DFT results

[r2SCAN meta-GGA] Ru4RhAl in P-6m2, hexagonal: phonon-limited resistivity at 300 K = 25.6 μΩ cm
[DFT (PBEsol)] PbGe2 in P-3m1: volume = 28.6 Å³/atom